DFT results

ordered YIn0.5Al0.5O3 (R3, No. 146); SevenNet-0 (machine-learned potential); ΘD (elastic): 477.7 K
In6SbAs4P (Cm, No. 8); SevenNet-0 (machine-learned potential); ΘD (elastic): 183.9 K
ordered In0.5Al0.5GaO3 (R3, No. 146); SevenNet-l3i5 (machine-learned potential); ΘD (elastic): 560.9 K
ordered PdSe0.25S1.75 (R3, No. 146); PET-OMAD-S (machine-learned potential); ΘD (elastic): 218.6 K
CsSrBr2Cl (Pm, No. 6); rev-vdW-DF2; ΘD (elastic): 159.2 K
SnPb3SSe2Te (Pmmm); PET-OMat-S (machine-learned potential); ΘD (elastic): 185.3 K
Ni3ZnPt2 (C2/m, No. 12); PET-OMat-S (machine-learned potential); ΘD (elastic): 320.9 K
TiHf2NbC4 (C2/m, No. 12); GGA-PBEsol; ΘD (elastic): 659.6 K
KNaLi6Pb2O8 (P1); GGA-PBEsol; ΘD (elastic): 361.4 K
ZnCd3S4 (P-43m); PBEsol+D3(BJ); ΘD (elastic): 223.2 K
ordered InAl0.75Ga0.25O3 (R3, No. 146); MACE-MPA-0 (machine-learned potential); ΘD (elastic): 553.2 K
ordered InSb0.5As0.5 (P-4m2, No. 115); PET-OMat-S (machine-learned potential); ΘD (elastic): 205.5 K
Na2ClF (P4/mmm); GGA-PBE; ΘD (elastic): 358.2 K
WMoS3O (Amm2, No. 38); PET-MAD-S 1.6 (machine-learned potential); ΘD (elastic): 450.5 K
Lu5Sc3Te (P-62m, No. 189); SevenNet-0 (machine-learned potential); ΘD (elastic): 147.5 K
Na4HF3 (Pm-3m); rev-vdW-DF2; ΘD (elastic): 488.5 K